* nickel disilicide (space group Fm-3m), Fe diffusing interstitially: r2SCAN Bader charge of Fe (at the transition state) -0.07 e, magnetic moment of Fe (at the transition state) 2.03 μB, relaxation volume (at the transition state) 13.7 Å³, shortest Fe-Si distance (at the transition state) 2.19 Å, shortest Fe-Ni distance (at the transition state) 2.39 Å
* dimolybdenum nitride (space group I41/amd), Fe diffusing interstitially: r2SCAN Bader charge of Fe (in the lowest state) -0.62 e, magnetic moment of Fe (in the lowest state) 0 μB, relaxation volume (in the lowest state) 12.5 Å³, shortest Fe-Mo distance (in the lowest state) 2.10 Å
* IrSi (space group Pnma), Fe on Ir's site: r2SCAN Bader charge of Fe 0.35 e, magnetic moment of Fe 2.47 μB, relaxation volume -1.4 Å³, shortest Fe-Si distance 2.41 Å, shortest Fe-Ir distance 2.69 Å